Simulation summary

In5N2P2Sb(100) slab [I-4m2], slab thickness = 5.9 Å by vdW-DF3-opt2 (remark: doubtful: it includes the strain energy of another functional's geometry) → surface formation energy 0.72 J/m^2
Zr5CN4 [Immm], (010) surface, 4.6 Å film by r2SCAN+D3(BJ)-ATM → surface formation energy 1.88 J/m^2
V3Rh2Pt(110) slab [P4/mmm], slab thickness = 7.6 Å by optB88-vdW (remark: doubtful: it includes the strain energy of another functional's geometry) → surface formation energy 2.78 J/m^2
Hf2RuAu6(001) slab [C2/m], slab thickness = 18.5 Å by HSE (remark: doubtful: it includes the strain energy of another functional's geometry) → surface formation energy 1.45 J/m^2
ScNbCo2 [P4/mmm], (110) surface, 4.3 Å film by r²SCAN (remark: doubtful: it includes the strain energy of another functional's geometry) → surface formation energy 1.90 J/m^2
Ti5Ru6Al(001) slab [Immm], slab thickness = 6.4 Å by r²SCAN → surface formation energy 2.95 J/m^2
PtPdSi2 [Pmc21], (010) surface, 18.0 Å film by PET-MAD-S 1.6 (machine-learned potential) → surface formation energy 2.02 J/m^2
Mg8La(110) slab [I4/mmm], slab thickness = 6.8 Å by r2SCAN+SOC (remark: doubtful: it includes the strain energy of another functional's geometry) → surface formation energy 0.78 J/m^2
Zr5TaZn4(110) slab [P4/mmm], slab thickness = 7.1 Å by HSE (remark: doubtful: it includes the strain energy of another functional's geometry) → surface formation energy 1.88 J/m^2
PtCoGe(11-20) slab [P3m1], slab thickness = 8.1 Å by HSE (remark: doubtful: it includes the strain energy of another functional's geometry) → surface formation energy 0.69 J/m^2
MoPt4 [I4/m], (100) surface, 15.5 Å film by MEAM (force field) → surface formation energy 2.63 J/m^2
RbSrCl3 [Pnma], (001) surface, 7.6 Å film by r2SCAN+SOC (remark: doubtful: it includes the strain energy of another functional's geometry) → surface formation energy 0.28 J/m^2